Computed values

LaCuZnAl2 (space group I-4m2, tetragonal) was studied in BLYP, where its volume equals 21 Å³/atom.
Within WC, Ba2SeH2 (space group I4/mmm) (-1% biaxial strain in the (100) plane) is found to have a volume of 23 Å³/atom.
Within DFT-r2SCAN, Nb2Si (space group P6_3/mmc, hexagonal) is found to have a volume of 16 Å³/atom.
In3AlP2As2 (space group Pmm2, orthorhombic) was studied in PET-MAD-S 1.6 (machine-learned potential), where its volume equals 26 Å³/atom.
NaAcPb2S4 (space group I4/mmm, tetragonal) was studied in MACE-MPA-0 (machine-learned potential), where its volume equals 27 Å³/atom.
Mg3GeN3 (space group R-3) was studied in DFT-r2SCAN, where its volume equals 13 Å³/atom.
La3BiO3 (space group C2/m, monoclinic) was studied in r2SCAN+D3(BJ)-ATM, where its volume equals 22 Å³/atom.
Within PET-OMat-S (machine-learned potential), CaAgBi (space group F-43m) is found to have a volume of 29 Å³/atom.